In2ThCl6 (P21/c) was studied in r2SCAN+rVV10, where its indium 5s occupation number per atom equals 1.9, its occupied In 5s band centre relative to the VBM equals -1.71 eV, its indium 5p occupation number per atom equals 0.7, its thorium 6d occupation number per atom equals 2.0, its thorium 5f occupation number per atom equals 0.6 and its occupied Th 5f band centre relative to the VBM equals -2.17 eV. Within DFT-r2SCAN, MoAlB MAB phase is found to have a molybdenum 4d occupation number per atom of 5.4, a DOS-weighted average of E − EF over occupied Mo 4d states of -3.40 eV, an aluminum 3p occupation number per atom of 2.1, a DOS-weighted average of E − EF over occupied Al 3p states of -4.56 eV, a boron 2p occupation number per atom of 2.4 and a DOS-weighted average of E − EF over occupied B 2p states of -5.72 eV. intermetallic Ni4CuGa3 (#123) was studied in DFT-r2SCAN, where its gallium 4p occupation number per atom equals 2.5 and its DOS-weighted average of E − EF over occupied Ga 4p states equals -4.69 eV. Within DFT-r2SCAN, BaSb2O6 (#70) is found to have an oxygen 2p occupation number per atom of 5.1 and an occupied O 2p band centre relative to the VBM of -1.89 eV. Ba2Mn2Bi2O (P63/mmc) was studied in r2SCAN+rVV10, where its barium 5p occupation number per atom equals 6.0, its occupied Ba 5p band centre relative to the VBM equals -13.22 eV, its manganese 3d occupation number per atom equals 5.4, its occupied Mn 3d band centre relative to the VBM equals -3.00 eV, its bismuth 6s occupation number per atom equals 1.8 and its occupied Bi 6s band centre relative to the VBM equals -10.10 eV. Fe4CoGa2 (R-3m) was studied in DFT-r2SCAN, where its gallium 4p occupation number per atom equals 2.7 and its DOS-weighted average of E − EF over occupied Ga 4p states equals -4.03 eV. Within DFT-r2SCAN, intermetallic Au3Ga2 (#62) is found to have a gold 5d occupation number per atom of 9.6, a DOS-weighted average of E − EF over occupied Au 5d states of -5.05 eV, a gallium 4s occupation number per atom of 1.4, a DOS-weighted average of E − EF over occupied Ga 4s states of -6.64 eV, a gallium 4p occupation number per atom of 2.2 and a DOS-weighted average of E − EF over occupied Ga 4p states of -4.08 eV. Within DFT-r2SCAN, radium yttrium bismuth oxide (Ra2YBiO6) (#225) is found to have an oxygen 2p occupation number per atom of 5.1 and an occupied O 2p band centre relative to the VBM of -1.34 eV. Within r2SCAN+rVV10, CuTeSe2 (Cm) is found to have a selenium 4p occupation number per atom of 4.5 and a DOS-weighted average of E − EF over occupied Se 4p states of -3.26 eV. Cs2GeSiTe4 (#70) was studied in r2SCAN+rVV10, where its cesium 5p occupation number per atom equals 6.0, its occupied Cs 5p band centre relative to the VBM equals -9.27 eV, its germanium 4s occupation number per atom equals 1.9, its occupied Ge 4s band centre relative to the VBM equals -6.99 eV, its germanium 4p occupation number per atom equals 2.1 and its silicon 3p occupation number per atom equals 2.5. Within r2SCAN+rVV10, LaSBr (#14) is found to have a lanthanum 5d occupation number per atom of 1.7, a lanthanum 4f occupation number per atom of 0.2, an occupied La 4f band centre relative to the VBM of -1.24 eV, a sulfur 3p occupation number per atom of 4.7, an occupied S 3p band centre relative to the VBM of -1.38 eV and a bromine 4p occupation number per atom of 5.4. cesium lithium protactinium selenide (Cs2LiPa2Se6) (#12) was studied in r2SCAN+rVV10, where its cesium 5p occupation number per atom equals 6.0, its occupied Cs 5p band centre relative to the VBM equals -9.48 eV, its protactinium 6d occupation number per atom equals 2.6, its protactinium 5f occupation number per atom equals 1.7, its occupied Pa 5f band centre relative to the VBM equals -1.75 eV and its selenium 4p occupation number per atom equals 4.6.